TaAl₂Ga₆NaN₁₀ [R3m, No. 160] by r2SCAN → bulk modulus 167 GPa
AsTe2 [C2] by HSE06 → theoretical least direct gap 0.68 eV
IrVSi [F4̄3m, No. 216] by r2SCAN → volume 16 Å³/atom
CdBa₂SbP [Cmc2₁, No. 36], H at an interstitial site (Hᵢ) by r2SCAN+rVV10 → volume that one added H atom takes up 2.8 Å³, change of the cell's net moment with one H atom added 0.00 μB
Zn₃HgO₄ [C2, No. 5] by r2SCAN+rVV10 → net moment 0.0 μB/atom
SrHPO₄ [P2₁2₁2₁, No. 19] by a search for surface states (r2SCAN) → theoretical semilocal surface band gap 5.46 eV
BaMgC [P4/nmm], (001) surface by r2SCAN → surface energy 0.1 J/m2
BeZn₄S₅ [I4̄m2, No. 119], (1110) slab by band alignment in G0W0 (on r2SCAN's bands) → ionisation energy by G0W0 at the most stable face 7.32 eV
CoTc₂V₂Ti [P4₂/mmc, No. 131] by r2SCAN → shear modulus 99 GPa, Young's modulus 259 GPa
ReTaZnON₃ [P4̄m2, No. 115], (101) slab by r2SCAN (remark: may be polar) → surface energy 1.9 J/m2
Zr₂₂CsSi₁₆Te₄ [Cmmm, No. 65] by r2SCAN → net moment 0.0 μB/atom
AgLiF₆ [P3̄1c, No. 163] by r2SCAN+rVV10 → theoretical band gap 2.0 eV
In₂Hf₂N [P6₃/mmc, No. 194] by r2SCAN → net moment 0.0 μB/atom
Ca₂Rb₃F₇ [I4/mmm, No. 139] by r2SCAN+rVV10 → density 3.53 g/cm³, energy above competing phases 5 meV/atom, cohesive energy 4.71 eV/atom
BiO₄N [Ibca, No. 73], (001) slab by HSE06, as a correction to r2SCAN+rVV10 → ionisation energy by HSE06 9.49 eV, electron affinity by HSE06 at the most stable face 5.50 eV
Zr2O2SeS [P4/nmm] by r2SCAN+rVV10 → volume 15 Å³/atom
SnRhBr₅ [P2₁, No. 4], (102̄) slab by r2SCAN → surface energy 0.0 J/m2
Al₂MgLa₂O₇ [P4̄2₁m, No. 113], (211) slab by r2SCAN → surface energy 1.2 J/m2
BiMn₃ [Pmmn, No. 59] by r2SCAN → net moment 0.0 μB/atom
Ba3Si2Te2 [P2/c] by r2SCAN+rVV10 → volume 40 Å³/atom
RuMoZr₄C₂N₂ [Pmma, No. 51] by r2SCAN → density 7.80 g/cm³, energy above competing phases 25 meV/atom, cohesive energy 7.16 eV/atom, states at Fermi level 0.29 per eV per atom
WV [Cmmm, No. 65], (130) slab by r2SCAN → surface energy 3.5 J/m2
NbInO₃ [R3m, No. 160] by r2SCAN+rVV10 → energy of formation -2.2 eV/atom
Bi₄Ba₁₁Te₅ [Cc, No. 9] by r2SCAN+rVV10 → theoretical band gap 1.3 eV